Computed values

[DFT (r2SCAN)] ordered In0.375Ga0.5Al0.125N (No. 6): electron effective mass m* = 0.14 m_e